First-principles data

formula  space group  system  method  remark  vertical transition energy for radiative hole capture, initial charge state -1 [eV]  vertical optical ionization energy, hole to the valence band, initial charge state 0 [eV]
monoclinic HfO2  P21/c  W on Hf's site next to a vacancy of O, on the O site with 3 Hf neighbours at a mean 2.08 Å, net spin 2 μB at charge 0 and 3 μB at charge -1, in a metastable form at charge 0  DD-r2SCAN  the host also self-traps holes; such values missed their lab check  3.67  5.80